formula & method & remark & result \\
\hline
one Y atom on suspended single-layer 1H-MoSe2 containing one Mo vacancy & HSE06+rVV10 on r2SCAN+rVV10 geometries & not checked against measurements; a trap on the path costs more to leave; leaving the opening costs more; this method shows no barrier at that structure & barrier to pass through the sheet from where it lands -0.02 eV \\
Ti/h-BN (one Ti atom, pristine unsupported monolayer) & r2SCAN+rVV10 & not checked against measurements; assumes that the spin changes freely & barrier to pass through the sheet from where it lands 4.65 eV \\
single tungsten adatom on suspended monolayer MoS2 (1H polytype) without defects & rev-vdW-DF2 on r2SCAN+rVV10 geometries & not checked against measurements; a trap on the path costs more to leave; assumes that the spin changes freely & barrier to pass through the sheet from where it lands 1.14 eV \\
lone Al atom on free-standing graphene with a divacancy edge-decorated by one H per rim atom (4 rim atoms) & HSE06+rVV10 on r2SCAN+rVV10 geometries & not checked against measurements & barrier to pass through the sheet from where it lands 1.77 eV \\
one Y atom on free-standing graphene bearing a double vacancy with 4 rim substitutions alternating between N and O & HSE06+rVV10 on r2SCAN+rVV10 geometries & not checked against measurements; leaving the opening costs more & barrier to pass through the sheet from where it lands 1.97 eV \\
atomic S (one atom) on free-standing graphene with a single-ring hexavacancy lined by 6 O atoms in place of its rim carbons & r2SCAN+rVV10 & r2SCAN+rVV10 missed the one such barrier measured; assumes that the spin changes freely & barrier to pass through the sheet from where it lands 1.81 eV \\
single vanadium adatom on suspended monolayer MoSe2 (1H polytype) without defects & RPBE on r2SCAN+rVV10 geometries & not checked against measurements; the top is a crossing of two electronic states; a trap on the path costs more to leave; assumes that the spin changes freely & barrier to pass through the sheet from where it lands 1.02 eV \\
V/1T-PtSe2 monolayer with one upper-face Se monovacancy (one V atom, no substrate) & HSE06+rVV10 on r2SCAN+rVV10 geometries & not checked against measurements & barrier to pass through the sheet from where it lands (from above) 2.34 eV; barrier to pass through the sheet from where it lands (from below) 0.28 eV \\